Computed values

| Crystal | Space group | Theory | Result |
|---|---|---|---|
| schafarzikite-type MgSb₂O₄ | - | r2SCAN | electron effective mass in the ab plane 3.6 m_e; conduction-band effective mass along c 0.42 m_e |
| Bi2Al4O9 | Pbam | r2SCAN | conduction-band effective mass along c 0.46 m_e; electron effective mass along a 0.51 m_e; me* along b 1.2 m_e |
| LaGeF₇ | P2₁/c | r2SCAN | electron effective mass me* at 4° from a 43 m_e; me* along b 49 m_e |
| C₆H₈Cu₂Mo₃N₆O₁₀ | P1̄ | r2SCAN+rVV10 | effective mass mn* for electrons 5° away from [011] 29 m_e |
| BeLiPO₄ | R3 | r2SCAN | electron effective mass in the ab plane 0.60 m_e; conduction-band effective mass along c 0.58 m_e |
| Rb₂CoTiS₄ (rubidium cobalt titanium sulfide) | Fddd | r2SCAN+rVV10 | electron effective mass along a 0.76 m_e |
| hexagonal BiK₃ | P6₃cm | r2SCAN+rVV10 | electron effective mass in the ab plane 0.13 m_e; conduction-band effective mass along c 0.10 m_e |
| CsH3P2O7·H2O | P-1 | r2SCAN | effective mass mn* for electrons 6° away from [110] 0.50 m_e; effective mass of electrons in the plane perpendicular to that direction 0.52 m_e |
| SmScO3 | Pnma | r2SCAN | me* along b 1.4 m_e; electron effective mass along a 2.8 m_e; conduction-band effective mass along c 4.1 m_e |
| Y₂CSe | R3m | r2SCAN | electron effective mass in the ab plane 0.27 m_e; conduction-band effective mass along c 0.65 m_e |
| Li₂AuNpO₆ (lithium gold neptunium oxide) | C2/m | r2SCAN | conduction-band effective mass along c 2.8 m_e; me* along b 2.9 m_e |
| Ca₂NiWO₆ (calcium nickel tungsten oxide) | C2/m | r2SCAN+U | me* along b 4.6 m_e; me* at 7° from the ab-plane normal 5.2 m_e; electron effective mass me* at 7° from a 10 m_e |
| CsTlAgCl3 | P21/m | r2SCAN+rVV10 | me* along b 0.56 m_e; effective mass of electrons along the ab-plane normal 1.3 m_e; electron effective mass along a 7.9 m_e |
| Na₂Hg₃S₄ (sodium mercury sulfide) | Pbca | r2SCAN | electron effective mass along a 0.33 m_e; me* along b 0.54 m_e; conduction-band effective mass along c 0.75 m_e |
| C4H9N4Sb | P-1 | r2SCAN+rVV10 | electron effective mass me* at 10° from a 0.83 m_e; electron effective mass at 3° from the b axis 1.4 m_e; me* at 2° from the ab-plane normal 5.0 m_e |
| AgBiO2 | P21/m | r2SCAN+rVV10 | effective mass of electrons along the ab-plane normal 0.40 m_e; me* along b 0.52 m_e; electron effective mass along a 0.54 m_e |
| BaSr2Mn2Si4O14 | C2 | r2SCAN+U | conduction-band effective mass along c 3.1 m_e; me* along b 8.5 m_e |
| RbTlPaCl₆ (rubidium thallium protactinium chloride) | P3̄1c | r2SCAN+rVV10 | electron effective mass in the ab plane 20 m_e; conduction-band effective mass along c 17 m_e |
| Na₂CuNiF₆ (sodium copper nickel fluoride) | P2₁/c | r2SCAN+U | me* along b 4.0 m_e; electron effective mass along a 30 m_e |
| C16H8F6 | C2/c | r2SCAN+rVV10 | me* along b 2.6 m_e; electron effective mass me* at 10° from a 4.0 m_e; me* at 10° from the ab-plane normal 6.0 m_e |
| Ca₂Sb₂S₅ | P2₁/c | r2SCAN+rVV10 | me* along b 0.12 m_e; me* at 3° from c 7.2 m_e |
| KCaCuF6 | Imma | r2SCAN | me* along b 2.2 m_e; conduction-band effective mass along c 39 m_e |
| BiScTe₃ (bismuth scandium telluride) | R3m | r2SCAN+rVV10 | electron effective mass in the ab plane 1.3 m_e; conduction-band effective mass along c 0.93 m_e |
| C9H9ClCuN5 | P-1 | r2SCAN+rVV10 | effective mass mn* for electrons 14° away from [11̄0] 1.8 m_e; effective mass mn* for electrons 16° away from [110] 3.1 m_e; me* at 7° from the ab-plane normal 9.5 m_e |
| BaCeCrN₄ (barium cerium chromium nitride) | P2₁/m | r2SCAN | me* along b 7.7 m_e; effective mass mn* for electrons 19° away from [101̄] 9.7 m_e |
| K₂SnF₆·H₂O | Fddd | r2SCAN | me* along b 0.69 m_e; electron effective mass along a 0.76 m_e; conduction-band effective mass along c 0.76 m_e |
| TiVMoO₆ (titanium vanadium molybdenum oxide) | P4₂nm | r2SCAN+U | electron effective mass in the ab plane 1.9 m_e; conduction-band effective mass along c 26 m_e |
| C6H6Cl2CuN4 | P-1 | r2SCAN+rVV10 | me* at 5° from c 6.1 m_e; effective mass of electrons (13° from the normal to the a–c plane) 33 m_e |
| Au₂SeCl₂ | P1̄ | r2SCAN+rVV10 | effective mass mn* for electrons 20° away from [11̄1] 0.31 m_e; effective mass mn* for electrons 2° away from [11̄1̄] 0.93 m_e; effective mass mn* for electrons 31° away from [110] 1.8 m_e |
| UBrClF | R3m | r2SCAN+rVV10 | electron effective mass in the ab plane 4.6 m_e; conduction-band effective mass along c 8.3 m_e |
| RbKAgAs (rubidium potassium silver arsenide) | Ama2 | r2SCAN+rVV10 | electron effective mass along a 0.22 m_e; conduction-band effective mass along c 0.63 m_e; me* along b 1.1 m_e |
| rruffite (Ca₂Cu(AsO₄)₂·2H₂O) | - | r2SCAN | effective mass mn* for electrons 6° away from [101] 7.8 m_e; effective mass mn* for electrons 4° away from [101̄] 24 m_e |